DFT results

- ordered GeS$_{0.25}$Se$_{0.75}$ (Pm): GLLB-SC (remark: doubtful: the k-points may have missed a band edge, or a crossing of bands) conduction-band effective mass 0.26 m₀